First-principles data

Hf6TiMoC6N2 (Imm2) | WC (remark: doubtful: it includes the strain energy of another functional's geometry) | energy of mixing from Hf3MoC3N and Hf3TiC3N in the Amm2 structure: -0.425 meV/atom